{"formula": "rhombohedral TiF", "sg": "R-3m", "case": "freestanding sheet, N = 4 layers", "xc": "DFT (r2SCAN)", "density of electronic states g(E) within roughly 0.2 eV on either side of the Fermi level [states/eV per atom]": 0.327}
{"formula": "C1b MnNiSb", "measured": "ordered moment = 3.85 μB (half-Heusler, for Mn, spin moment only, XMCD sum rules)", "xc": "DFT-PBEsol", "density of electronic states g(E) within roughly 0.2 eV on either side of the Fermi level [states/eV per atom]": 0.245, "average v_F [10⁵ m/s]": 8.151, "spin polarisation of the electronic states near the Fermi level [%]": 93.94, "highest spin moment of any atom [μB]": 3.614}